Mg2ZnCd3Se6 (P1) by DFT (PBEsol) -> volume 26.4 Å³/atom